## Ga3 Ge2 Pb1 Sr3 Zn6 in Fmm2, orthorhombic
DFT (PBEsol) results
DOS within ~0.4 eV of E_F: 0.262 states/eV per atom
ΔH_mix relative to SrZn2GaGe (I4mm) and SrZn2GaPb (I4mm): 2.621 meV atom⁻¹

## Ni2 Pt1 in I41/amd, tetragonal
r2SCAN meta-GGA results
DOS within ~0.4 eV of E_F: 1.099 states/eV per atom
near-E_F spin polarization: -72.92 %
maximum site-projected spin moment: 0.950 μ_B

## In7Al in Fm-3m, Tl substituting for In (next to 12 In), 1 in 28
HSE12s results
remark: doubtful
DOS within ~0.4 eV of E_F: 0.537 states/eV per atom

## titanium sesquioxide in Immm, orthorhombic, N-on-O substitution (N_O) (site 1 of 2), 1/27 substitution
HISS results
remark: doubtful: the cell isn't fully relaxed
DOS within ~0.4 eV of E_F: 0.116 states/eV per atom

## Ba1 Cd2 in Imma, orthorhombic, Rb-on-Ba substitution (Rb_Ba), 1/8 substitution
DFT (PBEsol) results
DOS within ~0.4 eV of E_F: 0.737 states/eV per atom

## Ba8 Sb5 Te1 in I-4, tetragonal
r2SCAN meta-GGA results
DOS within ~0.4 eV of E_F: 0.754 states/eV per atom

## titanium trialuminide in R-3m, rhombohedral, neutral Al antisite on the Ti site (Al_Ti), 36 atoms per supercell
HSE06 hybrid DFT results
DOS within ~0.4 eV of E_F: 0.335 states/eV per atom

## NaTi5Se8 in C2/m, neutral Ti vacancy (site 3 of 3), 28-atom cell
r2SCAN meta-GGA results
DOS within ~0.4 eV of E_F: 0.579 states/eV per atom

## Ca3Pd2Au7 in C2/m, Sr substituting for Ca (20-fold site), 1 in 9
BEEF-vdW results
DOS within ~0.4 eV of E_F: 0.382 states/eV per atom

## Ir3 Rh5 in Pmm2, orthorhombic, neutral Ir vacancy (V_Ir) (site 1 of 2), 32 atoms per supercell
HSEsol results
DOS within ~0.4 eV of E_F: 0.869 states/eV per atom

## P1 Pd1 Sr1 in P213, cubic
DFT (PBEsol) results
DOS within ~0.4 eV of E_F: 0.384 states/eV per atom

## Ge1 Ni1 Y1 in Pnma, orthorhombic
r2SCAN meta-GGA results
DOS within ~0.4 eV of E_F: 0.537 states/eV per atom

## Ge3 La1 Ru1 in I4mm, tetragonal, As-on-Ge substitution (As_Ge) (5-fold site), 1/15 substitution
DFT (PBEsol) results
DOS within ~0.4 eV of E_F: 0.392 states/eV per atom

## Ni1 Ru2 Y3 in P4/mmm, tetragonal, neutral Ru antisite on the Y site (Ru_Y) (8-fold site), 24 atoms per supercell
r2SCAN+rVV10 results
DOS within ~0.4 eV of E_F: 0.583 states/eV per atom
near-E_F spin polarization: -2.61 %
net spin magnetic moment per cell: 3.36 μ_B
maximum site-projected spin moment: 1.512 μ_B

## SrPd2InSi in P4/nmm, neutral Pd interstitial, 30-atom cell
r2SCAN meta-GGA results
DOS within ~0.4 eV of E_F: 0.475 states/eV per atom

## Cu2 Ga2 Sc1 Y1 in P-3m1, trigonal
r2SCAN meta-GGA results
DOS within ~0.4 eV of E_F: 0.465 states/eV per atom

## Mg6 Sc6 Ti1 Zr2 in Fmmm, orthorhombic
DFT (PBEsol) results
DOS within ~0.4 eV of E_F: 0.914 states/eV per atom
ΔH_mix relative to Mg2Sc2Zr (I4/mmm) and Mg2Sc2Ti (I4/mmm): 2.769 meV atom⁻¹

## Hg1 Se1 Sn1 in Cmme, orthorhombic, neutral Se antisite on the Sn site (Se_Sn), 24 atoms per supercell
TM results
remark: doubtful: the cell's symmetry or starting geometry may have kept it from a lower structure
DOS within ~0.4 eV of E_F: 0.266 states/eV per atom

## Sc3 Si5 in P1, triclinic
AM05 results
DOS within ~0.4 eV of E_F: 0.319 states/eV per atom

## Al4 Mn1 Ni2 in R-3m, rhombohedral, Cu-on-Ni substitution (Cu_Ni), 1/8 substitution
DFT-LDA results
DOS within ~0.4 eV of E_F: 0.594 states/eV per atom
near-E_F spin polarization: -46.43 %
net spin magnetic moment per cell: 5.243 μ_B
maximum site-projected spin moment: 1.391 μ_B

## Te4 Ti5 in I4/m, tetragonal, Mn-on-Ti substitution (Mn_Ti) (12-fold site), 6.67% Mn-doped
PBEsol+SOC results
DOS within ~0.4 eV of E_F: 0.830 states/eV per atom
net spin magnetic moment per cell: 2.006 μ_B
maximum site-projected spin moment: 2.601 μ_B
maximum absolute local orbital moment: 0.020 μ_B

## Ge3 Ir4 La2 Si1 in C222, orthorhombic
SOGGA11 results
DOS within ~0.4 eV of E_F: 0.531 states/eV per atom

## Al1 Ga5 Sc2 in Pbam, orthorhombic, neutral Al interstitial (Al_i), 32 atoms per supercell
N12 results
DOS within ~0.4 eV of E_F: 0.415 states/eV per atom

## Al5BN3As3 in P3m1, Te substituting for As (site 3 of 3), 1 in 12
mBEEF results
DOS within ~0.4 eV of E_F: 0.103 states/eV per atom

## Ni3 Pt2 Y1 in P6/mmm, hexagonal, Lu-on-Y substitution (Lu_Y), 1/6 substitution
HSE06 hybrid DFT results
remark: doubtful: the cells may be in different spin or electronic states, so their differences needn't come from the stated change
DOS within ~0.4 eV of E_F: 0.356 states/eV per atom
near-E_F spin polarization: -32.59 %
net spin magnetic moment per cell: 15.46 μ_B
maximum site-projected spin moment: 1.000 μ_B

## Al6 Ba1 Pt1 in P4/mmm, tetragonal, neutral Pt vacancy (V_Pt), 32 atoms per supercell
r2SCAN meta-GGA results
DOS within ~0.4 eV of E_F: 0.295 states/eV per atom

## Sn4S4Te3Se in Pm
rev-vdW-DF2 results
DOS within ~0.4 eV of E_F: 0.254 states/eV per atom
ΔH_mix relative to SnSSe (Pmc21) and SnSTe (Pmc21): 8.532 meV atom⁻¹

## TaNb2ReS8 in Imm2
HSE06 hybrid DFT results
DOS within ~0.4 eV of E_F: 0.330 states/eV per atom

## Ir7 Rh3 in P-1, triclinic
r2SCAN+SOC results
DOS within ~0.4 eV of E_F: 1.022 states/eV per atom

## Al1 In1 P1 Sb1 in P3m1, trigonal, neutral Al interstitial (Al_i), 36 atoms per supercell
HSE06 hybrid DFT results
DOS within ~0.4 eV of E_F: 0.190 states/eV per atom

## Au1 Mg4 Sc5 in P4/mmm, tetragonal, Ag-on-Mg substitution (Ag_Mg) (8-fold site), 1/16 substitution
DFT (PBEsol) results
DOS within ~0.4 eV of E_F: 1.040 states/eV per atom

## Ir5 Mo2 Pt1 in Amm2, orthorhombic, neutral Mo vacancy (V_Mo) (site 1 of 2), 32 atoms per supercell
SCAN+rVV10 results
DOS within ~0.4 eV of E_F: 0.585 states/eV per atom